Calculated properties

- W2AlGe3 (Amm2): hybrid DFT (HSE06) (remark: doubtful: it includes the strain energy of another functional's geometry) E_mix (ref. WGe2 and WAl2, both I4/mmm) -78.20 meV per atom